Calculated properties

Crystal & Space group & Method & Density of states at the Fermi level [per eV per atom] \\
\hline
Ni3Mn2SbP6O24 & P1 & r2SCAN+U & 0.045 \\
Zn4Au3AgSr2 & P-4m2 & r²SCAN & 0.41 \\
AgSr2Si & R3m & r2SCAN+rVV10 & 0.41 \\
PdMg2Sr2 & C2/c & r²SCAN & 0.62 \\
Ba6PdAgAu2 & R3 & r²SCAN & 0.65 \\
BaPd2Al & R-3m & r²SCAN & 0.48 \\
SrMgRuGa2 & P4/mmm & r²SCAN & 0.28 \\
Pd3RhB2 & Pm & r²SCAN & 0.24 \\
Bi4Sc5 & I4/m & r2SCAN+rVV10 & 0.48 \\
CuCrCaAs2 & I-4m2 & r²SCAN & 0.41 \\
SnTeI6 & C2/m & r2SCAN+rVV10 & 0.042 \\
BaMgCu2 & R-3m & r²SCAN & 0.57 \\
CrAlPt2O8 & Immm & r²SCAN & 0.31 \\
IrRhTi4 & C2/m & r²SCAN & 0.39 \\
Cu8NiCa3 & R-3m & r²SCAN & 0.46 \\
Sn2Rh8Ti & Immm & r²SCAN & 0.50 \\
Ir8YLa3 & R3m & r²SCAN & 0.35 \\
Cu5Au5Al2 & C2/m & r²SCAN & 0.30 \\
HgAgRb2 & P2_1/m & r²SCAN & 0.41 \\
BaMgAg4In2 & R-3m & r²SCAN & 0.46 \\
Ni2BaSi2 & Cmcm & r²SCAN & 0.31 \\
Nb3AlB8 & P6/mmm & r²SCAN & 0.27 \\
Al5Cu2Ca & Immm & r²SCAN & 0.25 \\
NpTlRbTe3 & P2_1/m & r2SCAN+rVV10 & 0.25 \\
Cu3Se2 & R3m & r²SCAN & 0.55 \\
Sn4InLa3 & Fmm2 & r²SCAN & 0.17 \\
Sc2RhGa2 & P4/mbm & r²SCAN & 0.48 \\
In2Ni21P6 & Fm-3m & r²SCAN & 0.39 \\
PdMgSi & P2_1/c & r²SCAN & 0.27 \\
GaAu2SrGe & P4/nmm & r²SCAN & 0.41 \\
RuNbGe & P-62m & r²SCAN & 0.75 \\
Ga5CoHf & P4/mmm & r²SCAN & 0.32 \\